With rev-vdW-DF2, we obtain for Hf(NMe2)4 adsorbed on bare NiSi(010), in the setting Pnma, whose b is the shortest axis (coverage 0.44 per nm², intact) (remark: partly dissociated, with a bond stretched by over 18%; the thin slab distorts; the surface is metastable, as it has a lower form) a shortest bond from adsorbate Hf to surface Ni of 2.98 Å.